Calculated properties

Task: estimate the r²SCAN+rVV10 with dielectric-dependent hybrid r²SCAN band edges result for the tetragonal ZnSiAs$_2$(100)/tetragonal ZnGeP$_2$(100) heterojunction, coincidence cell 3 (remark: not checked against measurements).
Answer: E$_v$(ZnSiAs$_2$) - E$_v$(ZnGeP$_2$) 0.22 eV and E$_c$(ZnSiAs$_2$) - E$_c$(ZnGeP$_2$) 0.12 eV